Calculated properties

compound & system & method & remark & breaking C-H bond distance at the TS [angstrom] & H-O bond length in the transition state (forming bond) [angstrom] & imaginary frequency of the transition state (magnitude, rigid slab) [cm^-1] & net atomic Bader charges summed over the adsorbate in the transition state [e] & zero-point energy correction to the forward activation energy [eV] \\
\hline
reaction Ru(Me-amd)2* + O* → Ru(CH3NC(CH2)NCH3)(Me-amd)* + OH* on Ru(10-11) & Me-amd: N,N'-dimethylacetamidinate & rev-vdW-DF2 & a lower path, on which other bonds change too, may exist & 1.43 & 1.21 & 1250 & -1.30 & -0.15 \\